First-principles data

[r2SCAN+rVV10] Lu-doped wurtzite GaN with Lu on 33.3% of cation sites, relaxed lattice parameters and positions (zero stress), one Ga32Lu16N48 SQS, no configurational averaging: mean in-plane Born effective charge of Ga (plane normal to c) = 2.72 e, average Born effective charge of Ga along the c axis = 2.80 e, mean in-plane Born effective charge of Lu (plane normal to c) = 2.84 e, average Born effective charge of Lu along the c axis = 3.18 e, mean in-plane Born effective charge of N (plane normal to c) = -2.76 e, average Born effective charge of N along the c axis = -2.93 e
[r2SCAN+rVV10] wurtzite polymorph of GaN with 2.08 vacancies per 100 cation sites charge-balanced by 2.08 vacancies per 100 N sites, no external stress, supercell composition Ga47N47: mean in-plane Born effective charge of Ga (plane normal to c) = 2.61 e, average Born effective charge of Ga along the c axis = 2.74 e, mean in-plane Born effective charge of N (plane normal to c) = -2.61 e, average Born effective charge of N along the c axis = -2.74 e
[r2SCAN+rVV10] wurtzite GaN with Gd on 25% of the cation sites, stress-free, one quasi-random Ga36Gd12N48 cell: mean in-plane Born effective charge of Ga (plane normal to c) = 2.71 e, average Born effective charge of Ga along the c axis = 2.78 e, mean in-plane Born effective charge of Gd (plane normal to c) = 3.20 e, average Born effective charge of Gd along the c axis = 3.50 e, mean in-plane Born effective charge of N (plane normal to c) = -2.84 e, average Born effective charge of N along the c axis = -2.96 e
[r2SCAN+rVV10] wurtzite GaN in which Mg replaces 12.5% of the cations and 4.17% of the N sites are left vacant for charge compensation, relaxed lattice parameters and positions (zero stress), one Ga42Mg6N46 SQS, no configurational averaging: mean in-plane Born effective charge of Ga (plane normal to c) = 2.59 e, average Born effective charge of Ga along the c axis = 2.71 e, mean in-plane Born effective charge of Mg (plane normal to c) = 1.82 e, average Born effective charge of Mg along the c axis = 1.95 e, mean in-plane Born effective charge of N (plane normal to c) = -2.60 e, average Born effective charge of N along the c axis = -2.73 e